First-principles data

Zr(NMe2)4 adsorbed on fluorinated β-Ga2O3(010), with 2.9 terminal F and 8.7 bridging F per nm², coverage 0.73 per nm², intact; r²SCAN+rVV10 (remark: the surface is metastable, as it has a lower form; a bond of the surface opens); shortest interfacial Zr-F bond, adsorbate Zr to substrate F: 2.16 Å; shortest interfacial N-Ga bond, adsorbate N to substrate Ga: 2.00 Å; largest adsorption-induced change in Zr-N bond length: 0.227 Å; largest adsorption-induced change in C-N bond length: 0.041 Å; largest adsorption-induced change in C-H bond length: -0.014 Å
Zr(NMe2)4 adsorbed on fluorinated monoclinic HfO2(001), with 7.6 bridging F per nm², coverage 0.95 per nm², intact; r²SCAN+rVV10 (remark: one of several forms of this termination; the surface is metastable, as it has a lower form); shortest interfacial Zr-F bond, adsorbate Zr to substrate F: 2.32 Å; shortest interfacial N-Hf bond, adsorbate N to substrate Hf: 2.23 Å; shortest interfacial Zr-O bond, adsorbate Zr to substrate O: 2.21 Å; largest adsorption-induced change in Zr-N bond length: 0.361 Å; largest adsorption-induced change in C-N bond length: 0.043 Å; largest adsorption-induced change in C-H bond length: -0.013 Å